NaBiS$_2$ in R-3m, #166, biaxially strained by -1% in the (0001) plane / PET-OMAD-S (machine-learned potential) / energy relative to the unstrained cell: 1.327 meV/atom / mean in-plane stress, positive in tension: -0.910 GPa
wurtzite ZnS, biaxially strained by -1.6% in the (0001) plane / WC / energy relative to the unstrained cell: 4.418 meV/atom / mean in-plane stress, positive in tension: -2.461 GPa
YbH2 in Pnma, +2% uniaxial strain along [100] / MACE-MPA-0 (machine-learned potential) / energy relative to the unstrained cell: 1.137 meV/atom / uniaxial stress, positive in tension: 1.597 GPa
TaAlF$_5$ in Immm, #71, biaxially strained by +3% in the (001) plane / PBE+D3(BJ) (remark: doubtful) / energy relative to the unstrained cell: 9.882 meV/atom
AsCl$_3$ in P2$_1$2$_1$2$_1$, #19, uniaxial ε_[001] = -3%, ε$_⊥$ = 0 / r2SCAN+D3(BJ) / energy relative to the unstrained cell: 2.380 meV/atom / uniaxial stress, positive in tension: -0.721 GPa
wurtzite AlSb, biaxially strained by +1.2% in the (0001) plane / PBE+D4 / energy relative to the unstrained cell: 3.160 meV/atom / mean in-plane stress, positive in tension: 1.411 GPa
Sr3Hf3Al16 in C2/m, -1% biaxial strain in the (001) plane / PET-OMAD-S (machine-learned potential) / energy relative to the unstrained cell: 1.579 meV/atom / mean in-plane stress, positive in tension: -1.267 GPa
ordered GaTe$_{0.5}$Se$_{0.5}$ in R3m, #160, biaxially strained by +2% in the (0001) plane / LDA / energy relative to the unstrained cell: 5.875 meV/atom / mean in-plane stress, positive in tension: 1.761 GPa
W$_4$GaS$_8$ in F-43m, #216, biaxially strained by +0.75% in the (001) plane / PET-OMAD-S (machine-learned potential) / energy relative to the unstrained cell: 1.031 meV/atom / mean in-plane stress, positive in tension: 1.246 GPa
GeF2 in Pnma, +1.5% biaxial strain in the (001) plane, other dimensions held / PBE+D3(BJ) / energy relative to the unstrained cell: 0.324 meV/atom / mean in-plane stress, positive in tension: 0.606 GPa
MoReSe$_4$, freestanding sheet, ε$_{biax}$ = +0.75% in plane / PET-OMat-S (machine-learned potential) / energy relative to the unstrained cell: 1.014 meV/atom / mean in-plane stress, positive in tension: 0.689 N/m
ilmenite-type MnSnO$_3$, +3% (0001) biaxial strain, out-of-plane dimension fixed / rigid-ion Morse (force field) / energy relative to the unstrained cell: 23.49 meV/atom / mean in-plane stress, positive in tension: 9.660 GPa